When the selenium–vacancy pair in diamond cubic Si (charge -1, spin 1/2, about Cs symmetry, nucleus: Si with 4 Si at 2.36 to 2.38 Å, 6.22 Å from the atom with the most spin, mean of 2 alike) is calculated with DD-PBE0 on HSE06 geometries (remark: sensitive to the k-mesh; rough, as it's sensitive to the k-mesh; the isotropic part lacks core polarization), the A_iso(²⁹Si) is -13.8 MHz and the ²⁹Si anisotropic HFCC A_aniso (A∥ = A_iso + 2A_aniso) is -1.85 MHz.